Calculated properties

## the gas-phase reaction Be(NEtMe)2 → Be(NHMe)(NEtMe) + C2H4
transition-state theory on r²SCAN-D4//PBE0-D3(BJ) results
remark: not checked against measurements
log10 of the high-pressure rate constant in s⁻¹ (200 °C): -18.0
log10 of the high-pressure rate constant in s⁻¹ (300 °C): -12.4
log10 of the high-pressure rate constant in s⁻¹ (400 °C): -8.5

## gas-phase reaction SnMe3(OEt) → SnMe3(OH) + C2H4
transition-state theory on ωB97M-V//PBE0-D3(BJ) results
remark: not checked against measurements
log10 of the high-pressure rate constant in s⁻¹ (200 °C): -14.8
log10 of the high-pressure rate constant in s⁻¹ (300 °C): -9.7
log10 of the high-pressure rate constant in s⁻¹ (400 °C): -6.2